Calculated properties

Formula & Symmetry & System & Theory & Remark & Result \\
\hline
rhombohedral CaSnSe$_2$ & R$\bar{3}$m, no. 166 & - & HSE & - & theoretical band gap 1.44 eV \\
tetragonal LiBe$_2$AlS$_4$ & I$\bar{4}$, no. 82 & - & r²SCAN & - & shear modulus 43 GPa; Young's modulus 109 GPa \\
orthorhombic CaGa$_2$N$_2$(100) surface & Pnnm, no. 58 & - & r²SCAN & - & ionization potential 3.76 eV \\
monoclinic As$_2$TeS$_2$ & P2$_1$, no. 4 & - & r²SCAN+rVV10 & - & bulk modulus 19 GPa \\
trigonal Tm$_{15}$H$_4$O$_{15}$F$_{11}$ & P3m1, no. 156 & - & r²SCAN & - & bulk modulus 135 GPa \\
monoclinic FeTi$_4$Ge$_2$TaO$_{16}$ & C2/m, no. 12 & - & r²SCAN+U, with PBEsol+U's ε∞ & - & static dielectric constant 56.5 \\
orthorhombic Hf$_2$SnO$_6$ & Pbcn, no. 60 & gap: HSE06 & r²SCAN with the gap of HSE06, with independent particles & - & highest principal long-wave refractive index 2.02; energy of the single oscillator that stands for its dispersion 10.5 eV \\
orthorhombic BaC$_2$O$_5$ & Pna2$_1$, no. 33 & - & HSE & without LO-TO splitting & highest zone-center phonon 1851 cm-1 \\